tetragonal TiCoPtGa [#119] by PBEsol -> volume 13.3 Å³/atom
dehydroxylated pyrophyllite (Al2Si4O11) [P-1] by sX-LDA -> calculated band gap 5.79 eV
monoclinic scandium(III) sulfide [#15] by PBEsol -> calculated smallest direct gap 0.989 eV [lab value: Sc2S3 (Fddd): band gap = 2.78 eV]
tetragonal Mg$_{3}$Au$_{4}$Al [#123] by PET-OMat-S (machine-learned potential) -> shear modulus (Hill average) 28.44 GPa, Young's modulus (Hill average) 76.86 GPa, elastic constant C11 108.0 GPa, elastic constant C12 75.47 GPa, elastic constant C13 75.51 GPa, elastic constant C33 106.7 GPa
monoclinic antimony sulfide [#14], -0.8% (010) biaxial strain by r2SCAN+D3(BJ) -> energy relative to the unstrained cell 0.731 meV/atom, mean in-plane stress, positive in tension -0.563 GPa
Pb2AuI7 [P-1] by LAK (remark: doubtful: it includes the strain energy of another functional's geometry) -> formation energy -0.71 eV/atom
monoclinic Th$_{4}$N$_{4}$Cl$_{3}$F [#8] by r²SCAN -> calculated band gap 2.44 eV
Ti2NbAlC2 [P3m1] by HSE03 -> calculated band gap 0.00 eV
TaVMo2 [C2/m] by PBEsol (remark: without LO-TO splitting) -> highest zone-center phonon 271 cm-1
trigonal TaZr$_{2}$Si$_{3}$C$_{6}$ [#156] by PET-MAD-S 1.6 (machine-learned potential) -> bulk modulus 179 GPa
triclinic Hf$_{2}$Cl$_{4}$I$_{3}$Br [#1] by GAM (remark: doubtful: it includes the strain energy of another functional's geometry) -> formation energy -1.34 eV/atom
orthorhombic Ta$_{7}$W [#65] by SevenNet-l3i5 (machine-learned potential) (remark: without LO-TO splitting) -> highest zone-center phonon 159 cm-1
Cs2TaOI4Br [I4mm] by HSE06 -> calculated smallest direct gap 2.141 eV
tetragonal Ni$_{2}$AuGa [#123], -2.4% (001) biaxial strain by WC -> density of states within about 0.2 eV of the Fermi level 0.432 states/eV per atom, mean Fermi velocity 2.024 10⁵ m/s, energy relative to the unstrained cell 10.05 meV/atom, mean in-plane stress, positive in tension -5.382 GPa
trigonal Sn$_{2}$GeSi [#156] by HSE06 -> bulk modulus 58 GPa
cubic CoPtGe [#216], at the lattice parameters of RhPtGe by HSE06 (remark: doubtful) -> magnetic moment 0.48 μB/atom